DFT results

At the GGA-PBE level, CuAu-I-type Ga2SbAs (-0.5% (001) biaxial strain) (remark: without LO-TO splitting) shows a highest-frequency Γ mode without LO–TO splitting of 227 cm⁻¹.

According to PET-MAD-S 1.6 (machine-learned potential), Al3As2Sb (P3m1, trigonal) (+1.5% strain along [0001], no Poisson relaxation) (remark: without LO-TO splitting) has a highest-frequency Γ mode without LO–TO splitting of 359 cm⁻¹.

According to PBE+D3(BJ), sulphotsumoite (Bi3Te2S) ((0001) biaxial strain, ε∥ = -2.4%, ε⊥ = 0) (remark: without LO-TO splitting) has a highest-frequency Γ mode without LO–TO splitting of 226 cm⁻¹.

At the GGA-PBE level, InB3Sb4 (R3m) (remark: without LO-TO splitting) shows a highest-frequency Γ mode without LO–TO splitting of 571 cm⁻¹.

At the r2SCAN meta-GGA level, HfZr2TiO8 (C222) (remark: without LO-TO splitting) shows a highest-frequency Γ mode without LO–TO splitting of 820 cm⁻¹.

According to GGA-PBEsol, ScGa3N4 (Pm-3m, cubic) ((110) biaxial strain, ε∥ = +1.5%, ε⊥ = 0) (remark: without LO-TO splitting) has a highest-frequency Γ mode without LO–TO splitting of 560 cm⁻¹.

According to PBE+D3(BJ), MgZnO2 (Pmma) (-1% biaxial strain in the (100) plane) (remark: without LO-TO splitting) has a highest-frequency Γ mode without LO–TO splitting of 575 cm⁻¹.

According to PET-OMAD-S (machine-learned potential), Mg3SeTe2 (P3m1) (remark: without LO-TO splitting) has a highest-frequency Γ mode without LO–TO splitting of 295 cm⁻¹.

At the GGA-PBE level, brookite TiO2 (Pbca, orthorhombic) (+3% (100) biaxial strain) (remark: without LO-TO splitting) shows a highest-frequency Γ mode without LO–TO splitting of 785 cm⁻¹. Measurements on unstrained TiO2 (rutile, P42/mnm) find a highest zone-centre phonon of 826 cm⁻¹ (single crystal, B2g mode).

At the PET-OMat-S (machine-learned potential) level, Ba2Pt5Pd5 (Cmmm, orthorhombic) (remark: without LO-TO splitting) shows a highest-frequency Γ mode without LO–TO splitting of 225 cm⁻¹.

At the rVV10 level, Ge2Y2Te5 (P-3m1, trigonal) (+1.5% (0001) biaxial strain) (remark: without LO-TO splitting) shows a highest-frequency Γ mode without LO–TO splitting of 175 cm⁻¹.

According to PET-OMAD-S (machine-learned potential), SrHg2As2 (P-3m1, trigonal) (remark: without LO-TO splitting) has a highest-frequency Γ mode without LO–TO splitting of 148 cm⁻¹.